First-principles data

1. elementary step BH2F* + * → BHF* + H* on Rh(211): harmonic transition-state theory on rev-vdW-DF2 (remark: this method missed its lab check on barriers; further bonds break past the saddle) log10 k_fwd (s⁻¹) at 200 °C 8.6, log10 k_fwd (s⁻¹) at 300 °C 9.6, log10 k_fwd (s⁻¹) at 400 °C 10.3, base-10 logarithm of the reactive sticking coefficient at 300 °C 0.0